Compound; Space group; Method; Calculated band gap [eV]
LaNiRuGe2; I-4m2; optB88-vdW; 0.0